First-principles data

## fluorite zirconia
GGA-PBE results
a-axis lattice constant: 5.113 Å
theoretical density: 6.122 g/cm3
mean distance to the closest neighbouring atom: 2.214 Å
measured: a = 5.12 Å (cubic fluorite), density = 5.9 g/cm³ (cubic, stabilised with CaO)

## YTlO3 (R32)
GGA-PBEsol results
CBM effective mass: 0.26 mₑ

## Ba3ZrTi2O9 (P4/mmm)
SevenNet-0 (machine-learned potential) results
cell volume per atom: 14 Å^3/atom

## manganese telluride (MnTe) (P6_3/mmc), -1% uniaxial strain parallel to [11-20]
GGA-PBEsol results
remark: not the ground state; doubtful
magnetic moment: 1.8 Bohr magnetons per atom